We ran r2SCAN meta-GGA on UOF4 (space group R3m) and found that its phonon free energy at 50 K is 49 meV atom⁻¹, its phonon free energy at 100 K is 45 meV atom⁻¹, its phonon free energy at 200 K is 27 meV atom⁻¹, its phonon free energy at 298 K is 0.0 meV atom⁻¹, its phonon free energy at 600 K is -121 meV atom⁻¹ and its phonon free energy at 1000 K is -338 meV atom⁻¹.

When conduction-band electrons in β-SrCN2 is calculated with r2SCAN+SOC, the thermopower at room temperature for a doping level of 1e+18 cm⁻³ is -425 μV/K, the thermopower at room temperature for a doping level of 1e+19 cm⁻³ is -233 μV/K and the thermopower at room temperature for a doping level of 1e+20 cm⁻³ is -79 μV/K.

We ran HSE06 hybrid DFT on Zn3Al2Te6 (space group R3, no. 146) and found that its clamped-ion dielectric permittivity ε(∞) is 7.11, its index of refraction is 2.67, its birefringence Δn is 0.043, its below-bandgap Fresnel reflectance is 0.206 and its electronic polarisability is 52.4 Å³ per formula unit.

When PbBrCl (space group Pnma, no. 62) is calculated with r2SCAN+rVV10, the Pb RMS displacement per axis at 298 K is 0.156 Å, the Br RMS displacement per axis at 298 K is 0.133 Å and the Cl RMS displacement per axis at 298 K is 0.125 Å.